Simulation summary

We ran DFT-HSE06 on the vacancy-Mn pair (V_Ga–Mn_Ga) in hexagonal GaN (charge -2, spin 3/2, about Cs symmetry, nucleus: Ga with 4 N at 1.85 to 1.98 Å, 3.17 Å from the atom with the most spin, mean of 2 alike) (remark: may be spin-contaminated) and found that its quadrupole coupling eQVzz/h of ⁶⁹Ga is -31.8 MHz, its field-gradient asymmetry η is 0.04, its net spin on the atom (in its Voronoi cell) is 0.010 electrons, its net s spin on the atom (in its PAW sphere) is 0.004 electrons, its net p spin on the atom (in its PAW sphere) is 0.006 electrons and its net d spin on the atom (in its PAW sphere) is 0.001 electrons.